DFT results

V3MoS6 (space group P6322)
functional: r2SCAN
EFG V_zz (Mo): 7.68 ×10²¹ V/m²
EFG asymmetry (Mo): 0.96
abs(C_Q) for Mo: 4.09 MHz
highest nuclear quadrupole resonance frequency of molybdenum: 1.09 MHz
EFG V_zz (S): 1.90 ×10²¹ V/m²
EFG asymmetry (S): 0.31

Zr5CuBi3 (space group P63/mcm)
functional: r2SCAN
EFG V_zz (Bi): -13.6 ×10²¹ V/m²
EFG asymmetry (Bi): 0.90
abs(C_Q) for Bi: 138 MHz
highest nuclear quadrupole resonance frequency of bismuth: 21.5 MHz

Y8GaAs3Se4 (space group R-3m)
functional: r2SCAN
EFG V_zz (Ga): -0.10 ×10²¹ V/m²
EFG asymmetry (Ga): 0.00
abs(C_Q) for Ga: 0.410 MHz
highest nuclear quadrupole resonance frequency of gallium: 0.205 MHz
EFG V_zz (As): 1.43 ×10²¹ V/m²
EFG asymmetry (As): 0.83

Ra2HgF8 (space group Immm)
functional: r2SCAN
EFG V_zz (Ra): -5.41 ×10²¹ V/m²
EFG asymmetry (Ra): 0.74

MnCo5 (space group Cmmm)
functional: r2SCAN
EFG V_zz (Mn): 0.13 ×10²¹ V/m²
EFG asymmetry (Mn): 0.64
abs(C_Q) for Mn: 1.05 MHz
highest nuclear quadrupole resonance frequency of manganese: 0.295 MHz

RbCuInBr6 (space group P1)
functional: r2SCAN+U+rVV10
EFG V_zz (Rb): -1.48 ×10²¹ V/m²
EFG asymmetry (Rb): 1
abs(C_Q) for Rb: 4.77 MHz
highest nuclear quadrupole resonance frequency of rubidium: 2.75 MHz
EFG V_zz (Cu): 14.1 ×10²¹ V/m²
EFG asymmetry (Cu): 0.51

Li6Rh2O7 (space group P-1)
functional: r2SCAN
EFG V_zz (Rh): 9.23 ×10²¹ V/m²
EFG asymmetry (Rh): 0.42

LaCr4Al8 (space group I4/mmm)
functional: r2SCAN
EFG V_zz (La): 8.12 ×10²¹ V/m²
EFG asymmetry (La): 0.00
abs(C_Q) for La: 40.5 MHz
highest nuclear quadrupole resonance frequency of lanthanum: 8.67 MHz
EFG V_zz (Cr): -3.03 ×10²¹ V/m²
EFG asymmetry (Cr): 0.61